Crystal	Symmetry	System	Method	Remark	Result	experiment
Ag₃InGa₂Se₆	I4̄	-	DFT (r2SCAN)	-	r2SCAN electronic dielectric constant 7.92	-
MgCd₂Te₃	Cc	-	hybrid DFT (HSE06)	-	largest principal value of the lattice thermal conductivity tensor at room temperature (HSE06, phonon BTE) 4.92 W/(m K)	-
Y₇ScO₁₂	C2/c	-	DFT (r2SCAN)	-	magnetic moment per atom 0.00 μB per atom	-
Ac₃GeSe₂	Immm	-	DFT (r2SCAN)	-	crystallographic density Dx 7.64 g/cm³; formation energy ΔEcp relative to the most competing phases -15 meV per atom; atomization energy per atom 5.10 eV per atom; density of states at the Fermi energy 0.31 per eV per atom	-
LiMg₆Rh₂	P4₂/mnm	-	DFT (r2SCAN)	-	mean atomic volume 17.1 Å^3/atom	-
Ag₂PbTe₂S	Cmc2₁	-	hybrid DFT (HSE06)	-	computed minimum vertical gap between the valence and conduction bands 0.15 eV	-
Cu₂NiSiO₅	C2/m	-	r2SCAN+U	without LO-TO splitting	highest phonon wavenumber at q = 0 (without LO–TO splitting) 971 cm⁻¹	-
NaZn₃Ga₂	P6/mmm	-	DFT (r2SCAN)	-	computed band gap Eg 0.00 eV	-
SnSi₃Te₄	R3m	temperature: 300	hybrid DFT (HSE06)	-	largest principal value of the lattice thermal conductivity tensor at room temperature (HSE06, phonon BTE) 2.33 W/(m K); isotopically pure mean κL at room temperature (HSE06, BTE) 2.21 W/(m K); fraction of the scattering of heat-carrying phonons arising from four-phonon (4ph) processes in an HSE06 Boltzmann transport calculation at room temperature 8.7 %; phonon mean free path at 50% cumulative lattice thermal conductivity at room temperature (BTE, HSE06) 12.2 nm; lattice thermal conductivity along the a axis at room temperature from the Boltzmann transport equation with HSE06 2.33 W/(m K); lattice contribution to the thermal conductivity along b at room temperature (Boltzmann transport, HSE06 hybrid functional) 2.33 W/(m K)	-
PbIn₂Te₄ (011)	Cccm	-	r2SCAN+rVV10	-	IP 5.95 eV	-
K2NiF4-type Ba₂ZrO₄	-	-	r2SCAN+rVV10	-	crystallographic density Dx 6.08 g/cm³; formation energy ΔEcp relative to the most competing phases -8 meV per atom; atomization energy per atom 6.57 eV per atom	-
chalcopyrite CuGaTe₂	I4̄2d	temperature: 300	hybrid DFT (HSE06)	-	largest principal value of the lattice thermal conductivity tensor at room temperature (HSE06, phonon BTE) 10.28 W/(m K); isotopically pure mean κL at room temperature (HSE06, BTE) 10.10 W/(m K); fraction of the scattering of heat-carrying phonons arising from four-phonon (4ph) processes in an HSE06 Boltzmann transport calculation at room temperature 15.2 %; phonon mean free path at 50% cumulative lattice thermal conductivity at room temperature (BTE, HSE06) 159.1 nm; lattice thermal conductivity along the a axis at room temperature from the Boltzmann transport equation with HSE06 9.73 W/(m K); lattice contribution to the thermal conductivity along b at room temperature (Boltzmann transport, HSE06 hybrid functional) 9.73 W/(m K)	thermal conductivity = 0.064 W/(cm K) (chalcopyrite)